DFT results

Compound, Space group, System, Theory, Remark, Maximum zone-center phonon frequency (no LO-TO splitting) [1/cm]
tetragonal magnesium zinc oxide (Mg₅Zn₂O₇), "I4/mmm, No. 139", -, rigid-ion Morse (force field), without LO-TO splitting, 697
CaPdO3, P6322, -, SevenNet-0 (machine-learned potential), without LO-TO splitting, 597
orthorhombic Ta-W-Co compound TaWCo₄, "Cmmm, No. 65", constrained to the TaWMo₄ lattice, r²SCAN, doubtful; without LO-TO splitting, 173
K2CdSnBi2, P3m1, on the lattice of K2PbSnBi2, HSE06, without LO-TO splitting, 167